Calculated properties

Sb₂Te₂S [R3̄m, rhombohedral] | r2SCAN+D4 | lattice thermal conductivity along a at 300 K by the Boltzmann equation in r2SCAN 1.87 W/(m K) | lattice thermal conductivity along b at 300 K by the Boltzmann equation in r2SCAN 1.87 W/(m K) | lattice thermal conductivity along c at 300 K by the Boltzmann equation in r2SCAN 0.53 W/(m K) | share of the heat-carrying phonons' scattering that is by four-phonon collisions at 300 K by the Boltzmann equation in r2SCAN 15.0 % | free path beyond which half of the heat is carried at 300 K by the Boltzmann equation in r2SCAN 19.7 nm | mean lattice thermal conductivity with one isotope of each element at 300 K by the Boltzmann equation in r2SCAN 1.43 W/(m K)
orthorhombic PdS2 [Pbca] | r2SCAN+rVV10 | lattice thermal conductivity along a at 300 K by the Boltzmann equation in r2SCAN 30.22 W/(m K) | lattice thermal conductivity along b at 300 K by the Boltzmann equation in r2SCAN 34.36 W/(m K) | lattice thermal conductivity along c at 300 K by the Boltzmann equation in r2SCAN 2.96 W/(m K) | free path beyond which half of the heat is carried at 300 K by the Boltzmann equation in r2SCAN 90.1 nm | mean lattice thermal conductivity with one isotope of each element at 300 K by the Boltzmann equation in r2SCAN 23.61 W/(m K) | share of the heat-carrying phonons' scattering that is by four-phonon collisions at 300 K by the Boltzmann equation in r2SCAN 8.7 %
Sc₂IrO₆ [P4₂/mnm, tetragonal] | DFT (r2SCAN) (remark: without scattering by spins) | lattice thermal conductivity along a at 300 K by the Boltzmann equation in r2SCAN 13.27 W/(m K) | lattice thermal conductivity along b at 300 K by the Boltzmann equation in r2SCAN 13.27 W/(m K) | lattice thermal conductivity along c at 300 K by the Boltzmann equation in r2SCAN 14.12 W/(m K) | mean lattice thermal conductivity with one isotope of each element at 300 K by the Boltzmann equation in r2SCAN 13.57 W/(m K) | lattice thermal conductivity in its best direction at 300 K by the Boltzmann equation in r2SCAN 14.12 W/(m K)
stannite Cu₂ZnSiTe₄ [I4̄2m, tetragonal] | DFT (r2SCAN) | lattice thermal conductivity along a at 300 K by the Boltzmann equation in r2SCAN 9.25 W/(m K) | lattice thermal conductivity along b at 300 K by the Boltzmann equation in r2SCAN 9.25 W/(m K) | lattice thermal conductivity along c at 300 K by the Boltzmann equation in r2SCAN 7.32 W/(m K) | free path beyond which half of the heat is carried at 300 K by the Boltzmann equation in r2SCAN 143.9 nm | mean lattice thermal conductivity with one isotope of each element at 300 K by the Boltzmann equation in r2SCAN 8.83 W/(m K) | share of the heat-carrying phonons' scattering that is by four-phonon collisions at 300 K by the Boltzmann equation in r2SCAN 15.3 %
K₃BP₂ [C2/c, monoclinic] | DFT (r2SCAN) | lattice thermal conductivity along a at 300 K by the Boltzmann equation in r2SCAN 1.06 W/(m K) | lattice thermal conductivity along b at 300 K by the Boltzmann equation in r2SCAN 0.74 W/(m K) | lattice thermal conductivity along c at 300 K by the Boltzmann equation in r2SCAN 1.13 W/(m K) | free path beyond which half of the heat is carried at 300 K by the Boltzmann equation in r2SCAN 9.2 nm | mean lattice thermal conductivity with one isotope of each element at 300 K by the Boltzmann equation in r2SCAN 0.95 W/(m K) | share of the heat-carrying phonons' scattering that is by four-phonon collisions at 300 K by the Boltzmann equation in r2SCAN 19.1 %
CsMgScS₃ [Cmcm, orthorhombic] | DFT (r2SCAN) | lattice thermal conductivity along a at 300 K by the Boltzmann equation in r2SCAN 3.22 W/(m K) | lattice thermal conductivity along b at 300 K by the Boltzmann equation in r2SCAN 0.91 W/(m K) | lattice thermal conductivity along c at 300 K by the Boltzmann equation in r2SCAN 2.56 W/(m K) | free path beyond which half of the heat is carried at 300 K by the Boltzmann equation in r2SCAN 7.8 nm | mean lattice thermal conductivity with one isotope of each element at 300 K by the Boltzmann equation in r2SCAN 2.26 W/(m K) | share of the heat-carrying phonons' scattering that is by four-phonon collisions at 300 K by the Boltzmann equation in r2SCAN 15.0 %
La₆WO₁₂ [R3̄, rhombohedral] | DFT (r2SCAN) | lattice thermal conductivity along a at 300 K by the Boltzmann equation in r2SCAN 3.26 W/(m K) | lattice thermal conductivity along b at 300 K by the Boltzmann equation in r2SCAN 3.26 W/(m K) | lattice thermal conductivity along c at 300 K by the Boltzmann equation in r2SCAN 4.32 W/(m K) | free path beyond which half of the heat is carried at 300 K by the Boltzmann equation in r2SCAN 31.5 nm | mean lattice thermal conductivity with one isotope of each element at 300 K by the Boltzmann equation in r2SCAN 3.62 W/(m K) | share of the heat-carrying phonons' scattering that is by four-phonon collisions at 300 K by the Boltzmann equation in r2SCAN 4.6 %
K₂CuP [Cmcm, orthorhombic] | DFT (r2SCAN) | lattice thermal conductivity along a at 300 K by the Boltzmann equation in r2SCAN 1.73 W/(m K) | lattice thermal conductivity along b at 300 K by the Boltzmann equation in r2SCAN 1.53 W/(m K) | lattice thermal conductivity along c at 300 K by the Boltzmann equation in r2SCAN 2.01 W/(m K) | free path beyond which half of the heat is carried at 300 K by the Boltzmann equation in r2SCAN 9.7 nm | mean lattice thermal conductivity with one isotope of each element at 300 K by the Boltzmann equation in r2SCAN 1.77 W/(m K) | share of the heat-carrying phonons' scattering that is by four-phonon collisions at 300 K by the Boltzmann equation in r2SCAN 15.7 %